Q: What does optB88-vdW give for SiTa [P6_3/mmc, no. 194] (remark: doubtful)?
A: The Fermi velocity averaged over the Fermi surface is 3.711 10⁵ m/s.